DFT results

MS-PBEl predicts that Ti4Bi3Sb (R3) (remark: doubtful: it includes the strain energy of another functional's geometry) has an energy of mixing from TiBi and TiSb in the P213 structure of 4.754 meV/atom. MS-PBEl gives rhombohedral Ti₄BiSb₃ (R3, rhombohedral) (remark: doubtful: it includes the strain energy of another functional's geometry) an energy of mixing from TiBi and TiSb in the P213 structure of 4.722 meV/atom.